First-principles data

Crystal & Space group & System & Functional & Remark & Result \\
\hline
Zn and Sn co-doped wurtzite GaN (8.33% and 8.33% of cation sites, respectively) & - & 0 GPa, one Ga40Zn4Sn4N48 quasirandom supercell, spatially uniform +P to −P switching through P6_3/mmc & HSE06 on r²SCAN+rVV10 geometries & not checked against measurements & barrier height for polarization switching 423.9 meV per formula unit \\
amorphous GaZnO_x (Ga/Zn = 1/5) & - & O atom (bonded to 4 Zn; 3.72 Å from the defect) at an O vacancy (charge +2; the missing O was bonded to 4 Zn; nearest metals Zn at 2.1 Å, Zn at 2.4 Å, Zn at 2.5 Å, Zn at 2.5 Å and Zn at 3.0 Å) & LAK on r²SCAN geometries & such values missed their lab check; a learned potential made the glass & ¹⁷O quadrupolar coupling constant C_Q -1.35 MHz \\
gas-phase ligand exchange Cu(acac)2 + Si2H6 → CuH(acac) + CH3C(O)CHC(CH3)OSiH2SiH3 & - & acac: acetylacetonate & ωB97X-D3(BJ) & - & ΔS‡(298 K, 1 bar) relative to separated reactants on the doublet surface -170.9 J/(mol K); zero-point energy correction to the activation enthalpy from separated reactants (doublet pathway) 5.5 kJ/mol \\
O-site vacancy in amorphous quaternary In–Ga–Zn–O, In:Ga:Zn = 4:2:3 & - & Fermi energy at EC, chemical potential set by ½O2 & HISS & a learned potential made the glass; not checked against measurements & inter-sample standard deviation of the lowest formation energy plus the long-range migration barrier, charge state +2 0.18 eV \\
OH-terminated α-cristobalite SiO2(101) with 4.9 OH nm⁻² as single silanols & - & reaction O-InMe2* + H2Se → O-InMe(SeH)* + CH4 (co-reactant's ligand exchange; following O-H* + InMe3 → O-InMe2* + CH4; the grafted In is bonded to one O and one OH of the surface), simulation cell of area 1.63 nm² & HSE06-D3(BJ)//r²SCAN+rVV10 & not checked against measurements & E(pre-reaction complex) − E(surface) − E(gas-phase reactant) -0.50 eV; energy of reaction ΔEr (reactants and products both separated) -1.49 eV; reaction energy from separated reactants to separated products at the most favorable site found -1.58 eV; energy change on going from infinitely separated reactants to surface-bound products, before any desorb -1.65 eV; gaseous product desorption energy 0.15 eV \\
decomposition of surface-bound H2 to 2 surface-bound hydrogen atoms on Ir(211) already carrying 9.1 O per nm² & - & A = 1.09 nm² & optB88-vdW//rev-vdW-DF2 & the same calculation in rev-vdW-DF2 missed its lab check on clean surfaces' barriers; the layer has a lower arrangement that the search missed; the search may have missed a lower arrangement of the layer; the saddle is mainly another motion than the bond's breaking; the clean surface's value is doubtful & ΔEa,app (covered − clean), with gas-phase reference states 0.00 eV \\
α-Al2O3 & R-3c & defect pair of a substitutional Ga impurity at the Al site and a substitutional Zr impurity at the Al site, charge 0, spin 1/2, about C1 symmetry, nucleus: Zr with 6 O at 2.00 to 2.19 Å, part of the defect and with the most spin & DD-PBE0 on HSE06 geometries & hardly checked against measurements for such a metal; this charge is never the stable one; the orbital term is left out, and may be large; the isotropic part lacks core polarization & ⁹¹Zr dipolar hyperfine term T (A∥ = a_iso + 2T) 27.4 MHz \\
Sb solute at the Σ9(221)[1-10] STGB in bcc Mo & - & solute coverage of one atom per 0.89 nm² & RPBE & the same calculation in r2SCAN missed its lab check & E_seg at the most favorable segregation site, relative to a substitutional site in bulk Mo (negative if bound) -1.13 eV \\
In-Ga-Zn oxide (amorphous, 2:3:1 metal atomic ratio) & - & O atom (bonded to 1 In, 1 Ga and 1 Zn; 2.74 Å from the defect) at interstitial H (charge -1; as H on metal; nearest metals Zn at 1.6 Å, Zn at 1.8 Å, In at 2.6 Å, Ga at 3.1 Å and Ga at 3.4 Å) & DFT-r2SCAN & such values missed their lab check; a learned potential made the glass; usually not the lowest form at this charge; includes a lasting rearrangement of the glass & ¹⁷O quadrupolar coupling constant C_Q 5.32 MHz; quadrupolar asymmetry parameter ηQ 0.53 \\
a bilayer of SnSSe (S-Sn-Se from the bottom) on GaSe with its upper layer shifted 7/12 of the cell's long diagonal from AbbA AcB stacking & - & sites lettered from the bottom, anions in capitals, strained to a common lattice, AbbA BaC is at 1/3 & r²SCAN+rVV10 & not checked against measurements & stacking energy relative to AbbA BaC 7.79 meV per unit cell; vertical separation between the closest atomic planes of neighboring layers 3.204 Å; potential step (top vacuum minus bottom vacuum) 223.2 mV \\
self-trapped holes (a peroxide at charge +2) in amorphous Ga-Zn oxide (Ga:Zn = 2:1) & - & - & HSE06 (relaxed in HSE06) & a learned potential made the glass; not checked against measurements, and a related check on crystals missed & standard deviation over sites at the top of the valence band of the effective correlation energy U 0.37 eV \\
NH-decorated oxygen vacancy close to the a-SiO2/a-InGaZnO4 interface in model 2 & - & 6.6 Å from interface 1 on the amorphous InGaZnO4 side & DFT-HSE06 & one site in one model; a nearby site is lower; a lower state of another sort isn't counted; a lower structure may be missing; the passivant doesn't stay bonded at the defect; its depth differs with its charge; not checked against measurements & BE relative to a free NH radical (positive = bound), charge state +2 initial and final 2.65 eV; NH binding energy referenced to the free radical (EF at the valence band edge EV of amorphous InGaZnO4, positive if favorable) 2.65 eV \\